MACE-MPA-0 (machine-learned potential) run on Ti2CoNiPt4Al4 (#8) finished: transverse speed of sound in a polycrystal = 2.422 km/s, elastic Debye temperature = 333.5 K
PET-OMat-S (machine-learned potential) run on Sc2V2AsP3O16 (#8) finished: transverse speed of sound in a polycrystal = 4.007 km/s, elastic Debye temperature = 578.2 K
SevenNet-0 (machine-learned potential) run on MgCdCuZn3O6 (#143) finished: transverse speed of sound in a polycrystal = 2.319 km/s, elastic Debye temperature = 332.1 K
DFT (PBEsol) run on ZrSnGeSiO8 (Pm) finished: transverse speed of sound in a polycrystal = 4.472 km/s, elastic Debye temperature = 677.2 K
PET-OMat-S+D3(BJ) (machine-learned potential) run on Mg2Zn2Te3Se (Pm) finished: transverse speed of sound in a polycrystal = 1.861 km/s, elastic Debye temperature = 202.7 K
PET-OMat-S (machine-learned potential) run on TiRh6Au2 (#71) finished: transverse speed of sound in a polycrystal = 2.612 km/s, elastic Debye temperature = 352.8 K
DFT (PBEsol) run on Lu2S3O (#8) finished: transverse speed of sound in a polycrystal = 2.231 km/s, elastic Debye temperature = 277.8 K
DFT (PBEsol) run on LaLu7Si8O28 (#1) finished: transverse speed of sound in a polycrystal = 3.281 km/s, elastic Debye temperature = 478.8 K
PET-OMAD-S (machine-learned potential) run on Sc8Bi3SbS4 (#42) finished: transverse speed of sound in a polycrystal = 2.654 km/s, elastic Debye temperature = 315.3 K
PET-MAD-S 1.6 (machine-learned potential) run on BaSr3Po4 (#221) finished: transverse speed of sound in a polycrystal = 1.730 km/s, elastic Debye temperature = 165.7 K
DFT (PBEsol) run on RuBiPb (Fdd2) finished: transverse speed of sound in a polycrystal = 1.714 km/s, elastic Debye temperature = 198.6 K
DFT (PBEsol) run on TiCu2 (P63/mmc) finished: transverse speed of sound in a polycrystal = 2.835 km/s, elastic Debye temperature = 400.9 K